First-principles data

1. Ca2Zn2SO3 (Pmm2): WC (remark: doubtful: the cell and its end members may not have kept one structure) ΔE_mix vs. Pmmn CaZnO2 and Pmmn CaZnS2 172.5 meV per atom